Calculated properties

With r2SCAN+rVV10, we obtain for a-ZrHfLaTiOx (Zr:Hf:La:Ti = 35:25:25:15) (remark: a learned potential made the glass) a density ρ of 6.403 g/cc, a Young's modulus of 112 GPa, an average cation CN of 6.46, an average distance between bonded atoms of 2.207 Å and a formation energy E_f of -3.67 eV atom⁻¹.
Calculations on a-Si-B-La-O-N (cation ratio Si:B:La = 53:39:8, N/(N+O) = 0.45) with r2SCAN+rVV10 (remark: a learned potential made the glass) yield a density ρ of 2.845 g/cc, a Young's modulus of 104 GPa, an average cation CN of 3.81, an average distance between bonded atoms of 1.732 Å and a formation energy E_f of -2.01 eV atom⁻¹.
With a learned potential, we obtain for a-Ga–Ge–S (15 at.% Ga, 32.5 at.% Ge and 52.5 at.% S) a density ρ of 3.516 g/cc, an atomic density (N) of 41.60 atoms/nm³ and an average CN of 3.048.
With r2SCAN meta-GGA, we obtain for Fe–Y–B amorphous alloy (67 at.% Fe, 20 at.% Y and 13 at.% B) (remark: a learned potential made the glass) a density ρ of 6.343 g/cc, a mean coordination number (MCN) of 11.7, an average distance between bonded atoms of 2.708 Å and a formation energy E_f of 0.0706 eV atom⁻¹.
Calculations on a-TiNbPbOx (Ti:Nb:Pb = 80:12:8) with r2SCAN+rVV10 (remark: a learned potential made the glass) yield a density ρ of 4.520 g/cc, a Young's modulus of 104 GPa, an average cation CN of 5.76, an average distance between bonded atoms of 2.007 Å and a formation energy E_f of -3.13 eV atom⁻¹.
With r2SCAN+rVV10, we obtain for a-SiBPOx (Si:B:P = 64:21:15) (remark: a learned potential made the glass) a density ρ of 2.224 g/cc, a Young's modulus of 55.7 GPa, an average cation CN of 3.81, an average distance between bonded atoms of 1.567 Å and a formation energy E_f of -2.76 eV atom⁻¹.
With r2SCAN+rVV10, we obtain for amorphous titanium silicon oxide (Ti0.88Si0.12O2) (remark: a learned potential made the glass) a density ρ of 3.724 g/cc, a Young's modulus of 112 GPa, an average cation CN of 5.39, an average distance between bonded atoms of 1.911 Å and a formation energy E_f of -3.23 eV atom⁻¹.
Calculations on a-Si–Sb–Te (6 at.% Si, 5 at.% Sb and 89 at.% Te) with r2SCAN+rVV10 (remark: a learned potential made the glass) yield a density ρ of 5.546 g/cc, a Young's modulus of 18.5 GPa, a mean coordination number (MCN) of 2.37, an average distance between bonded atoms of 2.790 Å and a formation energy E_f of 0.0898 eV atom⁻¹.
With r2SCAN+rVV10, we obtain for a-SiNaKOx (Si:Na:K = 50:35:15) (remark: a learned potential made the glass) a density ρ of 2.369 g/cc, a Young's modulus of 44.1 GPa, an average cation CN of 4.67, an average distance between bonded atoms of 2.152 Å and a formation energy E_f of -2.69 eV atom⁻¹.
With a learned potential, we obtain for a-Si-Al-Ta-O-N (cation ratio Si:Al:Ta = 54:24:22, N/(N+O) = 0.15) a density ρ of 3.681 g/cc, an atomic density (N) of 69.84 atoms/nm³ and an average cation coordination of 4.253.
Calculations on a-MgAlOx (Mg:Al = 65:35) with a learned potential yield a density ρ of 2.927 g/cc, an atomic density (N) of 87.05 atoms/nm³ and an average cation coordination of 4.591.
Calculations on amorphous Co71B15Cu7Zr7 with r2SCAN meta-GGA (remark: a learned potential made the glass) yield a density ρ of 8.286 g/cc, a mean coordination number (MCN) of 12.1, an average distance between bonded atoms of 2.485 Å and a formation energy E_f of 0.0122 eV atom⁻¹.